DFT results

Formula; Space group; System; Functional; N(E) within ~0.4 eV of E_F [states/eV per atom]
Ba₃Au₄Al₄; I4̄2m; neutral aluminum self-interstitial (Alᵢ), 33 atoms/cell; PBEsol; 0.555
Si₄C₃Ge; Pmn2₁; neutral vacant silicon site (Va_Si) (next to 3 C), 32 atoms/cell; r²SCAN; 0.108
PdNi₂Ge₄; R3̄m; neutral vacant germanium site (Va_Ge) (6-fold site), 28 atoms/cell; N12; 0.387
(100)-oriented perovskite NaOsO₃ surface; -; 8.0 Å thick film; HSEsol+SOC; 0.276